Calculated properties

Compound  Symmetry  Functional  Result
tetragonal LaPd$_{2}$Al$_{4}$Si  P4/nmm, tetragonal  r2SCAN meta-GGA  La 5d PDOS at E$_{F}$ (states/eV/La atom) 0.67; La 4f PDOS at E$_{F}$ (states/eV/La atom) 0.096; Pd 4d PDOS at E$_{F}$ (states/eV/Pd atom) 0.14; Al 3p PDOS at E$_{F}$ (states/eV/Al atom) 0.34; Si 3p PDOS at E$_{F}$ (states/eV/Si atom) 0.26
Mg6Ni2In  Immm  r2SCAN meta-GGA  width of the energy range where the principal components of Re ε differ in sign 0.00 eV; mean interband ε″ (800–2500 nm) 49